{"formula": "amorphous In-Zn-O with In:Zn = 1:5", "case": "O atom (neighbours In at 2.01 Å (which has 4 O), Zn at 2.01 Å (4 O), Zn at 2.12 Å (4 O), Zn at 2.27 Å (4 O); 2.29 Å from the defect) at an O vacancy (charge 0; the missing O was bonded to 1 In and 3 Zn; nearest metals Zn at 1.7 Å, Zn at 1.9 Å, Zn at 2.0 Å, In at 2.6 Å and Zn at 3.1 Å)", "xc": "LAK on r2SCAN geometries", "remark": "such values missed their lab check; a learned potential made the glass; it may ionize in a larger cell", "¹⁷O NMR quadrupolar coupling parameter C_Q [MHz]": -2.69, "electric field gradient asymmetry parameter": 0.61}
{"formula": "amorphous Ga-Zn-O with Ga:Zn = 1:5", "case": "O atom (bonded to 2 Ga and 2 Zn; to 2 Ga and 1 Zn without the defect; 3.11 Å from the defect) at interstitial H (charge +1; as a hydroxyl; nearest metals Zn at 2.5 Å, Zn at 2.5 Å, Ga at 2.7 Å, Zn at 2.9 Å and Zn at 3.3 Å)", "xc": "HSE06 on r2SCAN geometries", "remark": "such values missed their lab check; a learned potential made the glass", "¹⁷O NMR quadrupolar coupling parameter C_Q [MHz]": -3.81}
{"formula": "SiO2 on the polar faces of GaN", "case": "Ga atom (bonded to 4 N at 1.89 to 1.92 Å; 1.9 Å from the defect's centre; 1.5 Å into the GaN from the interface at the N face (000-1) of GaN) at an N dangling bond (backed by three Ga) (charge 0; spin moment 1 μB; 1.1 Å into the GaN from the interface at the N face (000-1) of GaN) in a stack", "xc": "HSE06 ΔSCF", "remark": "atoms' shifts narrowly missed their lab check; one small model of the interface; the mean of any spin-split line", "Ga 2p core-level shift (CLS) referenced to the same atom in the defect-free cell [eV]": -0.03}
{"formula": "amorphous SiO2 surface with 4.1 OH groups per nm²", "case": "band of the rock of CH3 bonded to C (mixed with the C-C stretch of CH3 bonded to C; one mode per cell) at the reacting site before the step (O)2Hf(NEtMe)2* + H2O → (O)2Hf(NEtMe)(OH)* + HNEtMe (earlier: Hf(NEtMe)4 binds at O-H and loses NEtMe as HNEtMe, then the grafted group loses NEtMe as HNEtMe to another O-H), 1.5 nm² cell", "xc": "r2SCAN+rVV10", "remark": "such values missed their lab check in r2SCAN+rVV10; one small patch, and a learned potential made the glass", "harmonic wavenumber [cm-1]": 1074}
{"formula": "amorphous mixed oxide of indium, gallium and zinc in the atomic proportions 1:3:6", "case": "O atom (of a hydroxyl; neighbours Zn at 1.99 Å (which has 4 O), Zn at 2.01 Å (4 O), Zn at 2.04 Å (4 O); H at 0.971 Å; 0.97 Å from the defect) at interstitial H (charge +1; as a hydroxyl; nearest metals Zn at 2.5 Å, Zn at 2.5 Å, Zn at 2.6 Å, Ga at 3.1 Å and In at 3.6 Å), 1 eV broadening, energy scale calibrated to ZnO's measured peak", "xc": "r2SCAN with a full core hole", "remark": "not checked against measurements; a learned potential made the glass; includes a lasting rearrangement of the glass", "O K-edge absorption cross section at the 1st of 3 peaks [Mb]": 1.27, "σ_peak (O K-edge, 2nd of 3 peaks) [Mb]": 1.27, "σ_abs at the 3rd of 3 O K-edge peaks [Mb]": 0.45}
{"formula": "a free-standing (011) film of 8 cation layers cut from polar orthorhombic (Pca21) Hf0.5Zr0.5O2", "case": "polar axis c, Hf and Zr in alternate planes, with 3 HCl taken up on each face per 37 Å² cell", "xc": "one-shot HSE06 on r2SCAN+rVV10 orbitals and geometries", "remark": "not checked against measurements; the bare film is only metastable; it may have no barrier to the lower form; some molecules are loosely bound and turn easily; sensitive to the arrangement of H; only metastable", "ΔIP vs. bare film (bulk VBM reference, mean of both surfaces) [eV]": 1.90}
{"formula": "Cu1 Zn1", "sg": "Pm-3m", "case": "in shear on (112) along [-1-11], other stresses relaxed", "xc": "DFT-PBEsol", "remark": "the same calculation in r2SCAN missed its lab check; so low a stress is rough, and there may be a later peak", "τ_ideal (true shear stress, first peak) [GPa]": 0.41}
{"formula": "AlH2(dmap)* → AlH2* + dmap* on the Al-terminated Ni2Al3(10-11) surface", "case": "dmap: 1-dimethylamino-2-propoxide", "xc": "RPBE//rev-vdW-DF2", "remark": "the surface itself rearranges; the barrier may be too low, as DFT didn't follow the whole path; DFT didn't follow the whole path", "barrier height from the adsorbed reactant to the transition state [eV]": 1.45, "transition-state level on the energy profile, with the gas-phase reactant as zero [eV]": 0.05}